Compound & Case & Method & Remark & Result \\
\hline
Ag at the [-111] Σ13 (431) symmetric tilt grain boundary in bcc Mo & substituting for Mo 2.3 Å from the boundary plane, one solute atom per 1.01 nm² & r2SCAN & this method missed its lab check & segregation energy from a substitutional site in bulk Mo (negative if bound) -0.39 eV \\
Co at the coincidence interface of Mo(110) with O-terminated α-quartz SiO2(0001) & one solute atom per 1.19 nm², matched at 17:6 surface cells, rotated by 4.7°, SiO2 strained by -0.9% and -4.3% & PBEsol & not checked against measurements; an idealized interface, with no sites tried inside the SiO2; the partner has distorted & segregation energy from a substitutional site in bulk Mo (negative if bound) (most stable site) -1.21 eV \\
magnesium segregated at the Mo(001)∥TiN(001) coincidence interface & one solute atom per 0.79 nm², matched at 8:9 surface cells, rotated by 45°, TiN strained by -0.7% and -0.7% & RPBE & not checked against measurements; an idealized interface, with no sites tried inside the TiN & segregation energy from a substitutional site in bulk Mo (negative if bound) (most stable site) -0.73 eV \\